Computed values

Within HSE06 on r2SCAN+rVV10 geometries, antipolar orthorhombic (Pbca) HfO2 with N on 1.56% of the anion sites and F on 1.56% of the anion sites (stress-free, Hf32O62NF cell) (remark: not checked against measurements) is found to have a highest occupied electronic level measured from that of the polar Pca2_1 structure, with energies lined up at the anions of 0.09 eV and an E_CBM − E_CBM(polar Pca21 phase), aligned at the anions of -0.19 eV.

Within HSE06 on r2SCAN+rVV10 geometries, the tetragonal (P42/nmc) phase of Hf0.75Zr0.25O2 doped with Sc on 6.25% of cation sites, with 1.56% of the O sites vacant for charge compensation (stress-free, one quasi-random Hf23Zr7Sc2O63 cell) (remark: not checked against measurements) is found to have a highest occupied electronic level measured from that of the polar Pca2_1 structure, with energies lined up at the anions of -0.11 eV and an E_CBM − E_CBM(polar Pca21 phase), aligned at the anions of 0.61 eV.

Within HSE06 on r2SCAN+rVV10 geometries, HfO2 in the orthorhombic Pbcn structure with 6.25% Mg and 6.25% W substitution on the cation sublattice (stress-free, one quasi-random Hf28Mg2W2O64 cell) (remark: not checked against measurements) is found to have a highest occupied electronic level measured from that of the polar Pca2_1 structure, with energies lined up at the anions of -0.28 eV and an E_CBM − E_CBM(polar Pca21 phase), aligned at the anions of 0.08 eV.

the tetragonal polymorph of Hf0.5Zr0.5O2 (P42/nmc) with 6.25% of its cation sites taken by Si and 6.25% by Ce (stress-free, one quasi-random Hf14Zr14Si2Ce2O64 cell) was studied in HSE06 on r2SCAN+rVV10 geometries (remark: not checked against measurements; the tetragonal cell is distorted, and is tetragonal only on average), where its highest occupied electronic level measured from that of the polar Pca2_1 structure, with energies lined up at the anions equals -0.12 eV and its E_CBM − E_CBM(polar Pca21 phase), aligned at the anions equals -0.22 eV.